Computed values

c-Si, antimony–vacancy pair (Sb_Si–V_Si), charge 0, spin 1/2, about Cs symmetry, nucleus: Si with 3 Si at 2.34 to 2.35 Å, with the most spin by DD-PBE0 on HSE06 geometries (remark: the ground state is unsure) → net spin on the atom (in its Voronoi cell) 0.471 electrons